Simulation summary

We ran r2SCAN meta-GGA on Cu2GaMg (P63/mmc) and found that its average volume of magnesium atoms by Bader partitioning is 5.9 Å3, its average volume of copper atoms by Bader partitioning is 17.6 Å3 and its average volume of gallium atoms by Bader partitioning is 17.6 Å3.
When HfLa3N4 (Cmmm) is calculated with r2SCAN meta-GGA, the cell volume per atom is 16.4 Å3/atom.
We ran r2SCAN meta-GGA on FePtSc2 (P4/mmm) and found that its formation energy from the elements is -0.65 eV per atom.
When RuSiV2 (Ama2) is calculated with r2SCAN meta-GGA, the ρλ figure of merit along the worst transport axis is 12.3 ×10⁻¹⁶ Ω m².